First-principles data

Within MACE-MPA-0 (machine-learned potential), Pb2ZrNbO6 (space group P4mm, tetragonal) is found to have a lowest optical phonon frequency at Γ (imaginary shown as negative) of 20.80 cm⁻¹.